Relaxed structures from a DFT study of Sc on Ga's site at the threading mixed (a+c) dislocation in GaN (P63mc)

They can include metastable forms and reference structures, such as a clean host or a free molecule. Learned potentials proposed many of the starting structures, and made any amorphous part.

The defect in the dipole's cell (Ga335N336Sc, charge +2), relaxed in r2SCAN:
672
Lattice="19.2073 -19.3712 2.4399 18.9034 19.3712 -3.2153 0 0 10.3674" pbc="T T T"
N 16.952 11.997 -1.864
N 21.711 9.215 -1.77
N 20.169 11.985 -1.756
N 23.337 11.996 -1.791
N 15.474 14.851 -1.81
N 18.727 14.769 -1.659
N 21.922 14.762 -1.637
Ga 28.043 7.459 -1.486
Ga 13.678 10.164 -1.546
Ga 15.298 7.293 -1.374
Ga 26.449 10.165 -1.366
N 20.628 17.535 -1.435
N 17.451 17.572 -1.448
Ga 16.894 10.119 -1.271
Ga 15.338 12.948 -1.314
Ga 24.912 7.43 -1.188
Ga 23.298 10.16 -1.175
Ga 24.936 12.915 -1.183
Ga 26.619 4.731 -1.094
Ga 18.549 7.352 -1.134
Ga 21.758 7.39 -1.077
Ga 20.115 10.133 -1.144
Ga 18.574 12.898 -1.127
Ga 21.773 12.907 -1.088
Ga 17.156 15.697 -1.001
Ga 20.339 4.615 -0.902
Ga 23.513 4.651 -0.924
Ga 20.359 15.671 -0.94
Ga 28.563 2.093 -0.786
Ga 25.453 1.919 -0.678
Ga 19.085 18.451 -0.717
Ga 35.372 0.966 -0.64
Ga 32.332 1.105 -0.644
Ga 19.144 1.824 -0.615
Ga 22.302 1.867 -0.62
Ga 30.302 -0.496 -0.48
N 32.582 4.772 -0.415
Ga 21.061 -0.927 -0.288
Ga 24.217 -0.889 -0.31
Ga 27.352 -0.809 -0.318
N 7.08 4.641 -0.281
Ga 12.857 0.541 -0.128
Ga 34.19 3.809 -0.144
N 10.354 4.573 -0.109
N 8.862 7.396 -0.061
Ga 26.213 -3.635 0.032
Ga 9.879 0.842 0.03
Ga 3.569 0.918 0.046
Ga 6.728 0.912 0.038
N 31.314 -4.386 0.13
N 10.524 10.208 0.103
N 12.119 7.323 0.226
Ga 16.802 -3.796 0.312
Ga 29.491 -3.567 0.258
Ga 5.442 3.697 0.26
Ga 8.65 3.666 0.332
Ga 28.022 -6.381 0.364
Sc 31.212 3.417 0.419
N 13.716 4.405 0.417
N 29.658 4.733 0.356
N 13.722 10.18 0.426
Ga 7.208 6.471 0.453
N 28.005 7.451 0.451
Ga 11.924 3.578 0.56
Ga 10.427 6.416 0.644
N 15.329 7.282 0.599
N 26.413 10.178 0.578
Ga 31.275 -6.294 0.733
N 12.208 -4.76 0.726
N 16.916 10.123 0.694
N 15.373 12.971 0.653
Ga 15.401 -6.585 0.825
N 26.618 4.683 0.845
N 18.567 7.33 0.83
N 24.902 7.415 0.757
N 20.116 10.134 0.813
N 23.281 10.166 0.776
N 18.572 12.917 0.832
N 24.897 12.944 0.765
N 10.644 -7.429 0.883
N 17.131 4.503 0.937
Ga 29.635 6.558 0.89
N 21.764 7.374 0.877
Ga 12.081 9.206 0.872
N 21.751 12.927 0.865
N 33.475 -1.638 0.994
N 23.533 4.622 1.027
Ga 13.673 6.292 1.026
N 17.132 15.728 0.959
N 20.323 15.703 1.017
N 20.368 4.581 1.057
Ga 28.026 9.263 1.063
Ga 13.696 12.053 1.077
N 7.551 -7.385 1.238
Ga 13.857 -4.043 1.174
Ga 33.12 -3.536 1.248
N 28.643 1.994 1.17
Ga 15.277 9.175 1.195
N 19.039 18.493 1.236
Ga 12.279 -6.581 1.33
N 9.227 -4.663 1.269
N 35.344 1.029 1.322
N 32.174 1.417 1.299
N 19.171 1.779 1.344
N 22.336 1.834 1.337
N 25.496 1.875 1.282
Ga 26.512 6.533 1.332
Ga 24.88 9.249 1.348
N 16.012 1.633 1.358
Ga 28.223 3.839 1.449
Ga 16.954 6.401 1.412
Ga 18.511 9.2 1.409
Ga 16.934 11.981 1.352
Ga 23.338 11.991 1.442
Ga 15.453 14.798 1.401
Ga 10.693 -9.235 1.5
N 6.159 -4.607 1.495
N 30.304 -0.582 1.45
Ga 23.375 6.481 1.531
Ga 21.717 9.226 1.46
Ga 20.157 11.976 1.47
N 11.2 -1.987 1.569
N 24.248 -0.924 1.645
N 27.38 -0.851 1.635
Ga 15.613 3.507 1.599
Ga 20.192 6.452 1.557
Ga 18.704 14.743 1.562
Ga 21.901 14.745 1.592
N 8.057 -1.85 1.684
N 14.76 -1.375 1.704
N 17.906 -1.059 1.725
N 21.086 -0.966 1.669
Ga 35.149 -0.859 1.74
Ga 25.143 3.738 1.702
Ga 9.161 -6.505 1.78
Ga 10.83 -3.826 1.849
N 4.894 -1.833 1.757
N 12.834 0.567 1.802
Ga 18.816 3.652 1.754
Ga 22.002 3.7 1.78
N 34.111 3.872 1.8
Ga 17.431 17.531 1.778
Ga 20.6 17.511 1.792
N 23.036 -3.712 1.949
Ga 32.123 -0.591 1.903
N 19.875 -3.751 2.02
N 26.244 -3.674 1.993
N 3.592 0.942 2.002
N 6.756 0.939 1.993
N 9.896 0.88 1.984
Ga 27.126 1.03 2.015
N 23.07 -14.724 2.118
Ga 7.76 -3.709 2.134
Ga 17.675 0.829 2.11
Ga 20.809 0.91 2.087
Ga 23.964 0.95 2.06
Ga 30.236 1.285 2.06
Ga 33.858 2.018 2.125
N 19.905 -14.72 2.181
N 24.828 -11.969 2.25
N 21.624 -6.488 2.187
N 24.818 -6.46 2.174
N 29.506 -3.57 2.202
N 5.467 3.719 2.218
N 21.629 -11.98 2.263
N 23.269 -9.225 2.258
N 26.488 -9.199 2.321
N 28.057 -6.402 2.329
N 16.77 -3.884 2.25
Ga 4.626 -3.692 2.252
Ga 14.658 0.576 2.251
N 8.684 3.697 2.295
N 16.801 -14.655 2.361
N 18.472 -11.966 2.419
N 20.092 -9.246 2.352
N 18.473 -6.539 2.367
Ga 19.561 -1.886 2.442
Ga 22.719 -1.842 2.391
Ga 25.877 -1.796 2.39
Ga 29.03 -1.701 2.384
Ga 12.879 -1.398 2.405
Ga 9.698 -1.004 2.385
Ga 6.514 -0.93 2.45
N 30.949 3.897 2.43
N 7.232 6.488 2.413
Ga 19.618 -18.455 2.517
Ga 16.399 -2.035 2.532
Ga 3.344 -0.924 2.485
N 11.958 3.591 2.522
N 16.932 -9.257 2.608
N 10.464 6.429 2.611
Ga 21.479 -15.683 2.717
N 15.32 -11.94 2.734
N 31.342 -6.292 2.711
Ga 21.495 -4.625 2.69
Ga 24.669 -4.587 2.672
Ga 11.56 1.695 2.712
Ga 2.044 1.848 2.727
Ga 8.379 1.819 2.724
Ga 5.209 1.852 2.708
Ga 18.349 -15.674 2.826
Ga 23.222 -12.906 2.848
Ga 23.238 -7.373 2.843
N 15.338 -6.561 2.764
Ga 27.922 -4.508 2.806
Ga 32.619 4.739 2.777
N 29.538 6.543 2.835
N 12.117 9.196 2.844
Ga 20.061 -12.916 2.931
Ga 21.696 -10.153 2.932
Ga 24.873 -10.126 2.91
Ga 20.09 -7.411 2.946
Ga 26.441 -7.331 2.903
Ga 18.393 -4.687 2.855
Ga 7.095 4.616 2.94
Ga 28.084 -10.113 3.039
N 13.781 -9.239 3.002
N 13.724 -3.791 2.996
N 13.735 6.296 3.004
N 27.969 9.248 3.006
Ga 18.551 -10.161 3.107
Ga 29.678 -7.275 3.145
Ga 10.355 4.533 3.103
N 13.717 12.065 3.051
Ga 16.932 -12.876 3.156
N 12.197 -11.9 3.192
Ga 16.97 -7.444 3.227
N 33.113 -3.523 3.202
Ga 8.848 7.381 3.156
N 15.307 9.171 3.167
N 12.213 -6.525 3.271
Ga 15.324 -4.727 3.321
N 26.448 6.489 3.277
N 24.851 9.234 3.294
Ga 10.488 10.193 3.315
N 16.954 11.994 3.319
Ga 15.408 -10.151 3.432
N 10.637 -9.206 3.439
Ga 31.367 -4.434 3.371
N 28.09 3.745 3.382
N 16.979 6.378 3.378
Ga 12.079 7.3 3.436
N 18.524 9.194 3.37
N 21.71 9.215 3.413
N 20.17 11.984 3.428
N 23.337 11.995 3.392
N 15.477 14.842 3.372
N 15.541 3.518 3.537
N 20.18 6.426 3.514
N 23.338 6.448 3.481
N 18.727 14.768 3.524
N 21.922 14.762 3.547
Ga 13.806 -12.847 3.562
N 25.069 3.681 3.648
Ga 29.654 4.786 3.581
Ga 13.678 10.163 3.637
Ga 13.841 -7.449 3.663
N 9.106 -6.461 3.724
N 35.102 -0.815 3.691
N 18.769 3.62 3.712
N 21.948 3.655 3.734
Ga 13.766 4.424 3.653
Ga 28.035 7.462 3.69
N 20.629 17.534 3.749
N 17.45 17.569 3.737
N 10.741 -3.74 3.79
N 32.077 -0.554 3.83
Ga 15.298 7.292 3.809
Ga 26.447 10.166 3.816
Ga 12.265 -10.115 3.861
Ga 16.894 10.118 3.912
Ga 15.34 12.944 3.867
Ga 12.356 -4.733 3.969
N 20.755 0.86 4.04
N 23.91 0.896 4.015
N 27.094 0.983 3.974
N 30.295 1.399 3.974
Ga 18.549 7.351 4.05
Ga 24.909 7.429 3.995
Ga 20.115 10.133 4.039
Ga 23.297 10.16 4.009
Ga 24.935 12.915 4
Ga 10.707 -7.419 4.126
N 7.702 -3.66 4.081
N 17.623 0.789 4.059
N 33.838 2.09 4.064
Ga 26.606 4.723 4.084
Ga 21.757 7.39 4.107
Ga 18.574 12.897 4.056
Ga 21.773 12.906 4.095
N 4.579 -3.654 4.204
Ga 33.464 -1.73 4.22
N 14.619 0.548 4.184
Ga 17.089 4.557 4.15
Ga 17.155 15.695 4.181
Ga 20.359 15.67 4.244
N 22.669 -1.892 4.345
N 25.835 -1.847 4.344
N 28.982 -1.741 4.332
N 12.828 -1.33 4.341
N 9.648 -0.953 4.346
Ga 20.337 4.615 4.281
Ga 23.506 4.651 4.26
N 19.508 -1.939 4.397
N 3.295 -0.883 4.439
N 6.462 -0.885 4.406
Ga 28.581 2.11 4.433
N 19.625 -18.421 4.473
Ga 7.576 -7.39 4.477
Ga 9.25 -4.693 4.511
N 16.393 -2.113 4.482
Ga 35.344 0.973 4.547
Ga 25.453 1.917 4.511
Ga 19.085 18.45 4.465
N 21.446 -4.663 4.642
N 24.646 -4.618 4.632
Ga 32.215 1.264 4.584
Ga 15.991 1.714 4.58
Ga 19.144 1.824 4.568
Ga 22.302 1.867 4.564
N 21.488 -15.66 4.671
Ga 6.149 -4.625 4.73
Ga 30.306 -0.491 4.734
N 11.501 1.781 4.673
N 1.995 1.888 4.68
N 5.167 1.89 4.663
N 8.345 1.864 4.682
N 32.533 4.766 4.747
N 18.328 -15.641 4.776
N 23.231 -12.891 4.802
N 23.22 -7.387 4.798
N 18.316 -4.74 4.799
N 27.924 -4.544 4.776
Ga 11.15 -2.069 4.798
N 20.051 -12.901 4.88
N 21.682 -10.151 4.883
N 24.881 -10.122 4.868
N 20.045 -7.429 4.893
N 26.449 -7.342 4.867
Ga 8.021 -1.883 4.91
Ga 14.744 -1.281 4.942
Ga 17.891 -0.995 4.946
Ga 21.062 -0.927 4.895
Ga 24.219 -0.89 4.873
Ga 27.354 -0.809 4.864
N 7.079 4.641 4.902
N 28.11 -10.113 5.005
Ga 4.863 -1.856 4.985
Ga 34.156 3.8 5.025
N 16.902 -12.858 5.099
N 18.515 -10.16 5.052
N 29.716 -7.288 5.119
Ga 12.857 0.541 5.056
N 10.353 4.573 5.075
N 8.862 7.396 5.123
Ga 18.095 -17.503 5.236
N 16.9 -7.465 5.169
Ga 23.012 -3.68 5.176
Ga 26.213 -3.635 5.217
Ga 9.878 0.842 5.214
Ga 3.566 0.919 5.23
Ga 6.727 0.912 5.221
Ga 23.102 -14.75 5.347
N 15.204 -4.804 5.26
N 31.316 -4.393 5.317
Ga 19.866 -3.712 5.253
N 10.524 10.209 5.287
Ga 19.947 -14.754 5.416
N 15.355 -10.15 5.374
Ga 21.625 -6.464 5.42
Ga 24.801 -6.434 5.4
Ga 29.492 -3.565 5.444
Ga 5.44 3.697 5.444
N 12.119 7.323 5.41
N 13.751 -12.806 5.509
Ga 21.658 -11.991 5.496
Ga 24.836 -11.977 5.476
Ga 23.275 -9.216 5.488
Ga 26.473 -9.193 5.544
Ga 28.022 -6.382 5.549
Ga 16.802 -3.796 5.495
Ga 8.649 3.666 5.516
N 29.556 4.811 5.502
Ga 16.845 -14.7 5.61
Ga 20.119 -9.239 5.589
N 13.764 -7.471 5.603
Ga 18.499 -6.511 5.607
N 13.715 4.405 5.6
Ga 7.208 6.471 5.637
N 27.979 7.476 5.631
N 13.721 10.179 5.61
Ga 18.523 -11.986 5.657
Ga 11.923 3.578 5.744
N 12.197 -10.123 5.802
Ga 16.985 -9.264 5.849
Ga 10.426 6.416 5.827
N 15.328 7.282 5.783
N 26.405 10.187 5.761
N 15.376 12.964 5.836
Ga 31.275 -6.298 5.918
N 12.208 -4.759 5.91
Ga 31.2 4.094 5.916
N 24.892 7.421 5.94
N 16.917 10.121 5.878
N 24.894 12.948 5.949
Ga 15.399 -11.962 5.97
Ga 15.4 -6.584 6.008
N 26.598 4.695 6.028
N 18.566 7.329 6.013
N 20.115 10.134 5.996
N 23.278 10.168 5.959
N 18.573 12.915 6.016
N 21.749 12.928 6.049
N 10.643 -7.427 6.067
N 17.13 4.503 6.121
Ga 29.607 6.628 6.087
N 21.761 7.375 6.061
Ga 12.081 9.206 6.055
N 17.134 15.723 6.143
Ga 13.843 -9.265 6.244
N 33.473 -1.66 6.182
N 20.365 4.581 6.241
N 23.526 4.624 6.212
Ga 13.673 6.292 6.209
N 20.324 15.703 6.2
Ga 28.015 9.283 6.251
Ga 13.696 12.052 6.261
Ga 12.262 -11.913 6.435
N 7.55 -7.385 6.42
Ga 13.857 -4.042 6.357
Ga 33.121 -3.548 6.424
N 28.656 2.032 6.386
Ga 15.277 9.174 6.378
N 19.04 18.491 6.419
Ga 12.278 -6.58 6.513
N 9.227 -4.662 6.452
N 35.362 1.025 6.504
N 32.246 1.343 6.521
N 16.012 1.633 6.542
N 19.171 1.779 6.528
N 22.337 1.834 6.521
N 25.498 1.879 6.467
Ga 26.499 6.543 6.517
Ga 24.876 9.254 6.532
Ga 16.936 11.977 6.536
Ga 28.195 3.859 6.636
Ga 16.953 6.401 6.596
Ga 18.51 9.199 6.593
Ga 21.715 9.226 6.644
Ga 23.337 11.993 6.626
Ga 15.459 14.785 6.585
Ga 10.689 -9.232 6.682
N 6.159 -4.607 6.678
N 30.28 -0.484 6.656
Ga 20.19 6.452 6.741
Ga 23.37 6.483 6.715
Ga 20.157 11.976 6.654
Ga 18.706 14.741 6.746
N 11.2 -1.987 6.753
N 24.247 -0.923 6.828
N 27.371 -0.848 6.809
Ga 15.612 3.507 6.783
Ga 21.901 14.745 6.776
N 8.057 -1.85 6.868
N 4.895 -1.833 6.941
N 14.76 -1.374 6.888
N 17.906 -1.059 6.908
N 21.085 -0.966 6.852
Ga 35.143 -0.859 6.919
Ga 18.815 3.652 6.938
Ga 25.134 3.739 6.885
Ga 9.16 -6.503 6.964
Ga 10.83 -3.826 7.033
Ga 32.107 -0.587 7.05
N 12.834 0.567 6.986
Ga 21.998 3.699 6.965
N 34.141 3.876 6.964
Ga 17.433 17.527 6.959
Ga 20.601 17.51 6.976
N 23.036 -3.712 7.133
N 18.043 -17.457 7.187
N 19.876 -3.751 7.204
N 26.244 -3.67 7.178
N 3.595 0.941 7.185
N 6.757 0.939 7.176
N 9.897 0.88 7.167
Ga 23.969 0.95 7.242
Ga 27.151 1.034 7.178
N 23.067 -14.724 7.302
Ga 7.76 -3.709 7.317
Ga 17.676 0.829 7.294
Ga 20.809 0.909 7.27
Ga 30.388 1.538 7.26
Ga 33.872 2.025 7.29
N 19.896 -14.72 7.365
N 21.628 -11.98 7.446
N 24.827 -11.968 7.433
N 23.27 -9.225 7.442
N 21.624 -6.488 7.371
N 24.819 -6.458 7.358
N 16.771 -3.883 7.434
Ga 4.626 -3.692 7.436
N 29.511 -3.544 7.385
Ga 14.658 0.576 7.435
N 5.469 3.719 7.401
N 16.777 -14.653 7.549
N 20.092 -9.246 7.536
N 26.488 -9.196 7.505
N 28.06 -6.394 7.514
Ga 29.04 -1.656 7.548
N 8.685 3.697 7.478
N 18.471 -11.967 7.602
N 18.473 -6.539 7.551
Ga 19.561 -1.886 7.626
Ga 22.719 -1.842 7.574
Ga 25.878 -1.791 7.573
Ga 12.879 -1.398 7.589
Ga 9.698 -1.004 7.569
Ga 6.514 -0.93 7.633
N 7.233 6.488 7.597
Ga 19.609 -18.452 7.701
Ga 16.399 -2.035 7.715
Ga 3.345 -0.924 7.668
N 11.958 3.591 7.706
N 31.079 3.753 7.738
N 16.933 -9.256 7.791
N 10.464 6.429 7.794
Ga 21.473 -15.682 7.9
N 15.327 -11.936 7.914
N 15.339 -6.559 7.948
N 31.342 -6.291 7.895
Ga 21.495 -4.625 7.874
Ga 24.671 -4.585 7.855
Ga 11.561 1.695 7.895
Ga 2.048 1.848 7.909
Ga 8.38 1.819 7.908
Ga 5.21 1.852 7.891
Ga 18.334 -15.673 8.008
Ga 23.221 -12.906 8.031
Ga 23.239 -7.372 8.027
Ga 18.393 -4.686 8.038
Ga 27.928 -4.493 7.986
Ga 32.708 4.71 8.044
N 29.548 6.549 8.027
N 12.117 9.197 8.028
Ga 20.06 -12.917 8.115
Ga 21.697 -10.153 8.116
Ga 24.874 -10.125 8.094
Ga 20.091 -7.411 8.129
Ga 26.443 -7.326 8.087
Ga 7.096 4.616 8.124
Ga 28.084 -10.112 8.223
N 13.784 -9.236 8.184
N 13.725 -3.79 8.179
N 13.735 6.296 8.188
N 27.971 9.247 8.192
N 13.717 12.068 8.234
Ga 16.936 -12.879 8.344
Ga 18.552 -10.162 8.291
Ga 29.678 -7.273 8.329
Ga 10.355 4.534 8.286
Ga 8.848 7.381 8.339
N 12.193 -11.887 8.376
Ga 16.971 -7.443 8.411
N 33.123 -3.544 8.383
N 15.307 9.172 8.35
N 12.214 -6.523 8.454
Ga 15.325 -4.726 8.505
N 26.452 6.494 8.461
N 24.852 9.235 8.479
Ga 10.489 10.194 8.499
Ga 15.412 -10.144 8.618
N 10.634 -9.201 8.624
Ga 31.365 -4.431 8.551
N 28.131 3.778 8.587
N 16.979 6.378 8.562
Ga 12.079 7.3 8.62
N 18.524 9.195 8.554
Ga 13.822 -12.801 8.743
N 15.542 3.518 8.72
Ga 29.734 4.784 8.733
N 20.181 6.426 8.698
N 23.341 6.449 8.666
Ga 13.842 -7.446 8.846
N 25.082 3.686 8.833
Ga 13.766 4.424 8.837
N 9.105 -6.459 8.908
N 35.099 -0.823 8.873
N 18.771 3.62 8.896
N 21.953 3.656 8.919
Ga 12.266 -10.099 9.047
N 10.741 -3.739 8.974
N 32.063 -0.631 8.994
N 27.087 0.978 9.141
Ga 12.356 -4.731 9.153
N 17.623 0.789 9.243
N 20.755 0.861 9.224
N 23.91 0.898 9.198
N 30.358 1.443 9.239
N 33.868 2.08 9.246
Ga 10.707 -7.414 9.311
N 7.701 -3.659 9.264
Ga 17.09 4.558 9.334
N 4.579 -3.653 9.387
Ga 33.475 -1.777 9.386
N 14.619 0.548 9.368
N 22.668 -1.891 9.528
N 25.834 -1.844 9.53
N 28.969 -1.731 9.501
N 12.828 -1.329 9.525
N 9.648 -0.953 9.53
N 19.508 -1.939 9.58
N 3.295 -0.883 9.623
N 6.462 -0.885 9.589
N 19.633 -18.423 9.656
Ga 7.572 -7.384 9.662
Ga 9.25 -4.69 9.695
N 16.393 -2.113 9.665
N 21.446 -4.663 9.826
N 24.645 -4.618 9.815
Ga 15.991 1.714 9.764
N 5.169 1.89 9.846
N 21.494 -15.661 9.853
Ga 6.148 -4.623 9.914
N 11.502 1.781 9.856
N 2 1.888 9.863
N 8.345 1.864 9.865
N 18.343 -15.643 9.956
N 23.232 -12.89 9.986
N 23.22 -7.386 9.981
N 18.316 -4.74 9.983
N 27.924 -4.541 9.957
Ga 11.15 -2.069 9.982
N 20.053 -12.9 10.064
N 21.683 -10.15 10.067
N 24.881 -10.121 10.051
N 20.045 -7.429 10.077
N 26.449 -7.341 10.05
Ga 8.021 -1.883 10.094
Ga 14.744 -1.281 10.126
Ga 17.89 -0.995 10.13
N 18.516 -10.159 10.235
N 28.11 -10.112 10.188
Ga 4.863 -1.855 10.169
N 16.906 -12.856 10.285
N 29.717 -7.286 10.303
Ga 18.104 -17.505 10.414
N 16.899 -7.467 10.353
N 15.204 -4.804 10.444
Ga 19.866 -3.712 10.437
Ga 23.012 -3.68 10.36
Ga 23.105 -14.75 10.531
Ga 19.955 -14.753 10.599
N 15.355 -10.155 10.558
Ga 21.625 -6.463 10.603
Ga 24.801 -6.433 10.584
N 13.755 -12.834 10.68
Ga 21.66 -11.99 10.68
Ga 24.837 -11.976 10.659
Ga 23.275 -9.216 10.672
Ga 26.473 -9.192 10.727
Ga 16.863 -14.701 10.784
Ga 18.525 -11.984 10.842
Ga 20.12 -9.239 10.773
N 13.765 -7.471 10.787
Ga 18.498 -6.512 10.791
N 12.202 -10.128 10.985
Ga 16.984 -9.266 11.034
Ga 15.396 -11.968 11.16
Ga 13.846 -9.265 11.43
Ga 12.282 -11.918 11.623
N 18.058 -17.458 12.369
